Calculated properties

| crystal | space group | system | method | result | observed |
|---|---|---|---|---|---|
| LuZrBi | P4/nmm | - | PET-OMat-S (machine-learned potential) | lowest zone-center optical phonon frequency (negative if imaginary) 51.58 cm-1 | - |
| Au4Ag2In3 | C2/m | - | PET-OMAD-S (machine-learned potential) | lowest zone-center optical phonon frequency (negative if imaginary) 30.98 cm-1 | - |
| V2CoIn | Immm | - | PET-OMat-S (machine-learned potential) | lowest zone-center optical phonon frequency (negative if imaginary) 121.8 cm-1 | - |
| H-type La2Si2O7 | P-1 | +0.8% uniaxial strain along [010] | DFT-PBEsol | lowest zone-center optical phonon frequency (negative if imaginary) 46.36 cm-1; average ε_∞ 3.748; isotropically averaged refractive index n(λ → ∞) 1.936 | unstrained La2Si2O7 (phase not stated): refractive index 1.762 (at 589 nm, greatest principal value) |
| C5H7N3O3 | P21/c | at 2 GPa | r²SCAN+D3(BJ) | lowest zone-center optical phonon frequency (negative if imaginary) 38.83 cm-1 | - |
| Zn5Se4Te | I4/mmm | - | DFT-PBEsol | lowest zone-center optical phonon frequency (negative if imaginary) -31.55 cm-1; R(589 nm) 36.27 %; refractive index at 589 nm 3.922; optical constant k at λ = 589 nm 0.626; refractive index at 193 nm 1.119; optical constant k at λ = 193 nm 1.983 | - |
| CaAgTeF | P4/nmm | - | DFT-PBEsol | lowest zone-center optical phonon frequency (negative if imaginary) 55.80 cm-1 | - |
| La4BiSbSe2 | P2/m | - | SevenNet-l3i5 (machine-learned potential) | lowest zone-center optical phonon frequency (negative if imaginary) 46.71 cm-1 | - |
| Co4AgTi5 | P4/mmm | - | PET-OMat-S (machine-learned potential) | lowest zone-center optical phonon frequency (negative if imaginary) 50.28 cm-1 | - |
| Zn2Pb2GeO8 | C2/m | - | MACE-MPA-0+D3(BJ) (machine-learned potential) | lowest zone-center optical phonon frequency (negative if imaginary) 59.58 cm-1 | - |
| C4H8N10S8 | P-1 | - | PET-MAD-S 1.6+D3(BJ) (machine-learned potential) | lowest zone-center optical phonon frequency (negative if imaginary) 47.74 cm-1 | - |
| V5W2Cr | I4/mmm | - | SevenNet-0 (machine-learned potential) | lowest zone-center optical phonon frequency (negative if imaginary) 87.09 cm-1 | - |